First-principles data

Crystal & Space group & Functional & Result \\
\hline
CoFe$_{3}$La$_{2}$ & #166 & r2SCAN + spin-orbit coupling & orbital magnetic moment of lanthanum with spins along c -0.014 μ_B; orbital magnetic moment of iron with spins along c 0.051 μ_B; orbital moment μ$_{L}$ of La for spins parallel to the a axis -0.016 μ_B; orbital moment μ$_{L}$ of Fe for spins parallel to the a axis 0.046 μ_B \\
FeScGe & #62 & r2SCAN + spin-orbit coupling & orbital magnetic moment of iron with spins along the b axis 0.063 μ_B; orbital moment μ$_{L}$ of Fe for spins parallel to the a axis 0.062 μ_B \\
MgMnGa & P21/m & r2SCAN + spin-orbit coupling & orbital magnetic moment of manganese with spins along [1 0 0.68] 0.012 μ_B; orbital magnetic moment of manganese with spins along the b axis 0.011 μ_B \\
Zn$_{4}$Cr & #87 & r2SCAN + spin-orbit coupling & orbital magnetic moment of chromium with spins along c -0.014 μ_B; orbital moment μ$_{L}$ of Cr for spins parallel to the a axis -0.015 μ_B \\
Rh$_{6}$Ti$_{5}$Zr & #65 & r2SCAN + spin-orbit coupling & orbital moment μ$_{L}$ of Zr for spins parallel to the a axis -0.005 μ_B \\
ZnCo$_{3}$Mn & #63 & r2SCAN + spin-orbit coupling & orbital moment μ$_{L}$ of Mn for spins parallel to the a axis 0.016 μ_B; orbital magnetic moment of manganese with spins along c 0.016 μ_B \\
HfMn3B2 & P6/mmm & r2SCAN + spin-orbit coupling & orbital magnetic moment of manganese with spins along c 0.013 μ_B; orbital moment μ$_{L}$ of Mn for spins parallel to the a axis 0.008 μ_B \\
VMn3Ga2C2 & P3m1 & r2SCAN + spin-orbit coupling & orbital magnetic moment of vanadium with spins along c 0.013 μ_B; orbital moment μ$_{L}$ of V for spins parallel to the a axis 0.010 μ_B \\
Ru$_{3}$FeLa$_{2}$ & #166 & r2SCAN + spin-orbit coupling & orbital magnetic moment of lanthanum with spins along c -0.007 μ_B; orbital magnetic moment of ruthenium with spins along c 0.046 μ_B; orbital moment μ$_{L}$ of Ru for spins parallel to the a axis 0.038 μ_B \\
MnNa$_{2}$Se$_{3}$ & #12 & r2SCAN + spin-orbit coupling & orbital magnetic moment of manganese with spins along [0.69 0 1] 0.029 μ_B \\
MoNaFr$_{2}$Br$_{6}$ & #225 & r2SCAN + spin-orbit coupling & orbital magnetic moment of molybdenum with spins along c -0.018 μ_B; orbital moment μ$_{L}$ of Mo for spins parallel to the a axis -0.018 μ_B \\
Mn$_{2}$CaAs$_{2}$ & #164 & r2SCAN + spin-orbit coupling & orbital magnetic moment of manganese with spins along c 0.007 μ_B; orbital moment μ$_{L}$ of Mn for spins parallel to the a axis 0.016 μ_B \\